Calculated properties

Calculations on the reaction O-H* + SiMe3(NHSiMe3) → O-SiMe3* + SiMe3(NH2) (SiMe3(NHSiMe3) = hexamethyldisilazane) on methylated amorphous SiO2 (a model of SiOCH), with 2.8 Si-CH3 and 1.4 OH per nm² (1.45 nm² cell, gas at 10 Pa) with transition-state theory on ωB97M-V//r2SCAN+rVV10 (remark: r2SCAN+rVV10 missed its lab check on sticking probabilities; one patch of a glass that a learned potential made; the slab may have a lower form) yield a log10 of the net turnover frequency in s⁻¹ at 150 °C, neglecting competing reactions of -1.8, a log10 of the net turnover frequency in s⁻¹ at 250 °C, neglecting competing reactions of -2.1, a log10 of the net turnover frequency in s⁻¹ at 350 °C, neglecting competing reactions of -2.3 and a log10 of the net turnover frequency in s⁻¹ at 450 °C, neglecting competing reactions of -2.4.